DFT results

crystal, system, method, remark, reacting Si-Cl distance at the transition state (shorter of two) [Å], reacting Si-Cl distance at the transition state (longer of two) [Å], reacting Si-O distance at the transition state (shorter of two) [Å], reacting Si-O distance at the transition state (longer of two) [Å]
"methylated amorphous SiO2 (a model of SiOCH), with 2.8 Si-CH3 and 1.4 OH per nm²", "reaction O-[C3H9Si]* + Si2Cl6 → O-Si(SiCl3)Cl2* + [C3H9Si]Cl at a full inhibitor layer of (dimethylamino)trimethylsilane (bound by SiMe3(NMe2) + H* → SiC3H9* + C2H7N; 0.7 per nm²), 1.45 nm² cell", r2SCAN+rVV10, an unconfirmed saddle; one patch of a glass that a learned potential made; the slab may have a lower form, 2.27, 2.80, 1.80, 2.07